DFT results

With PBEsol, we obtain for TiNbC in P3m1 a density of states within about 0.2 eV of the Fermi energy of 0.967 states/eV per atom, a ⟨vF⟩ of 2.630 10⁵ m/s, a polarization-averaged intraband plasma energy of 4.198 eV, an in-plane Drude plasma frequency of 4.303 eV, an ωp ∥ c of 3.982 eV and a bulk resistivity × MFP, directional mean of 8.529 10⁻¹⁶ Ω m².

Calculations on tetragonal ordered Cd0.5Zn0.5S in P-4m2, No. 115 with PET-OMAD-S (machine-learned potential) yield a bulk elastic modulus of 68 GPa.

With PBE0@PBE, we obtain for tetragonal InAl2BN4 in P-42m, No. 111 (under uniaxial strain of +2% in the [001] direction, other dimensions fixed) a computed bandgap energy of 3.88 eV.

Calculations on alpha′-Ag3In (-1.5% biaxial (001) strain at constant perpendicular cell length) with r2SCAN yield an out-of-plane (c-axis) ρλ product of 9.162 10⁻¹⁶ Ω m² and a mean in-plane stress σ∥ (positive = tensile) of -2.900 GPa.

With LDA, we obtain for trigonal ZrSi2N3 in P-3m1, No. 164 (remark: doubtful: it includes the strain energy of another functional's geometry) an E_form of -1.00 eV/atom.

Calculations on WMoCuAl5 in P4/mmm with MACE-MPA-0 (machine-learned potential) yield a bulk elastic modulus of 172 GPa.

Calculations on cubic RuPd3 in Pm-3m, No. 221 with PBE yield an E_form of 0.20 eV/atom.

With PBEsol, we obtain for trigonal BeCdSSe in P3m1, No. 156 (remark: doubtful) a static dielectric constant κ of 10.0.